Within vdW-DF, RbKH2 (space group R3m) is found to have a lowest zone-centre optic mode frequency (negative when imaginary) of 57.03 cm⁻¹.
Within DFT (PBEsol), BiGaO$_3$ (bismuth gallium oxide) (space group Cm) (at 9 GPa) (remark: without LO-TO splitting) is found to have a maximum zone-center phonon frequency (no LO-TO splitting) of 671 cm⁻¹.
Within G0W0+BSE, H2CdO2 (space group Cm) (+2% biaxial strain in the (001) plane) is found to have a refractive index at 589 nm including excitonic effects of 1.900. As measured, unstrained H2CdO2 (P-3m1) has a refractive index of 1.7 (at 589 nm, least principal value).
Ca4TaNbP6 (space group C2) was studied in DFT-LDA (remark: doubtful: it includes the strain energy of another functional's geometry), where its ΔH$_f$ equals -0.83 eV/atom.
BiTaO4 (space group C2/c) was studied in DFT (r2SCAN), where its maximum phonon frequency at Γ (simulation cell) equals 764.3 cm⁻¹.
Within HISS+SOC, TiTaW$_2$ intermetallic (space group F$\bar{4}$3m) is found to have an atomic volume of 16.3 Å³ per atom.
ordered Mg$_{0.8}$Zn$_{0.2}$Te (space group I$\bar{4}$m2) was studied in DFT (PBEsol), where its atomic volume equals 32.3 Å³ per atom.
AgLaO2 (space group P63/mmc) was studied in r2SCANh, where its theoretical lowest direct bandgap equals 3.065 eV.
Within DFT (r2SCAN), ScHf$_2$N$_3$ (scandium hafnium nitride) (space group P$\bar{3}$m1) is found to have a basal-plane ρ$_e$-ph at 300 K of 14.07 μΩ-cm, a phonon-limited electrical resistivity ρ$_c$ at 300 K of 16.01 μΩ-cm, an EPC constant λ of 0.608 and an electron mean free path (EMFP) at 300 K of 6.838 nm.
IrPt$_3$ intermetallic (space group Cmmm) was studied in r2SCAN+SOC, where its average DOS within approximately ±0.2 eV of the Fermi level equals 1.430 states/eV per atom and its Fermi velocity averaged over the Fermi surface equals 3.289 10⁵ m/s.
Within r2SCAN+SOC, Mg$_2$Y$_6$Ga$_3$Si (magnesium yttrium gallium silicide) (space group I4mm) is found to have an average DOS within approximately ±0.4 eV of the Fermi level of 0.604 states/eV per atom.
BaAg$_2$SiSe$_4$ (space group I$\bar{4}$2m) was studied in SevenNet-0 (machine-learned potential) (remark: without LO-TO splitting), where its maximum zone-center phonon frequency (no LO-TO splitting) equals 363 cm⁻¹.
MgYCuP$_2$ (magnesium yttrium copper phosphide) (space group P3m1) was studied in DFT (r2SCAN), where its ΔH$_f$ equals -1.07 eV/atom.
ZrTiSi (zirconium titanium silicide) (space group I4/mmm) was studied in LDA (VWN), where its average DOS within approximately ±0.2 eV of the Fermi level equals 0.929 states/eV per atom.
GaN (space group P42/mnm) was studied in DFT-LDA, where its ΔH$_f$ equals -0.65 eV/atom. In experiments on GaN (P63mc), the formation enthalpy is -37.7 kcal/mol (standard heat of formation extracted from N2 equilibrium pressure curve, equilibrium N2 pressure).
Within PET-MAD-S 1.6 (machine-learned potential), orthorhombic lanthanum gallium oxide (+3% shear strain between [001] and [010]) is found to have a strain energy E$_s$ of 3.204 meV atom⁻¹ and a shear stress τ of 2.879 GPa.